| Compound | System | Functional | Bader charge of the reacting W atom at the transition state [e] | Bader charge of the reacting C atom at the transition state [e] | Bader charge of the reacting H atom at the transition state [e] |
|---|---|---|---|---|---|
| W(110) (clean surface) | reaction Hf(NMe2)4 → C8H23HfN4* + H* (by C-H scission; Hf(NMe2)4 = tetrakis(dimethylamido)hafnium) at a full inhibitor layer of hexafluoroacetylacetone (enol) (bound by Hhfac → C5HO2F6* + ½ H2; 2.0 per nm²), less one molecule per cell,, cell footprint 1.48 nm² | r2SCAN+rVV10 | 0.11 | 0.04 | -0.06 |